Calculated properties

The (100) facet of normal spinel MgAl2O4 was studied in DFT (r2SCAN), where its valence band maximum below the vacuum level equals 6.5 eV.

Within DFT (r2SCAN), the (01-18) surface of La2CuAlO6 (space group R32) is found to have a valence band maximum below the vacuum level of 6.0 eV.

The (001) facet of Mo2OBr2Cl4 (space group #2) was studied in r2SCAN+rVV10, where its valence band maximum below the vacuum level equals 6.8 eV.

The (10-14) facet of MgSnN2 (space group #166) was studied in DFT (r2SCAN), where its valence band maximum below the vacuum level equals 4.7 eV.

The (210) facet of CaMgAg2Bi2 (space group #11) was studied in r2SCAN+rVV10, where its valence band maximum below the vacuum level equals 4.3 eV.

The (111) facet of Nd2TiVO6 (space group #14) was studied in DFT (r2SCAN) (remark: 4f levels left out), where its valence band maximum below the vacuum level equals 3.4 eV.

Within r2SCAN+rVV10, the (010) facet of AgCu2AsS4 (space group #31) is found to have a valence band maximum below the vacuum level of 5.4 eV.

The (110) facet of grossular (Ca3Al2Si3O12) was studied in DFT (r2SCAN), where its valence band maximum below the vacuum level equals 5.9 eV.

Within DFT (r2SCAN), the (011) facet of Nd2NiPtO6 (space group #14) (remark: 4f levels left out) is found to have a valence band maximum below the vacuum level of 4.4 eV.

The (100) facet of Cs4MnCl6 (space group #128) was studied in r2SCAN+U+rVV10, where its valence band maximum below the vacuum level equals 5.6 eV.

The (10-12) facet of ZrOS (space group #189) was studied in DFT (r2SCAN), where its valence band maximum below the vacuum level equals 5.6 eV.

Within DFT (r2SCAN), the (110) facet of Ir2WO6 (space group #33) is found to have a valence band maximum below the vacuum level of 5.3 eV.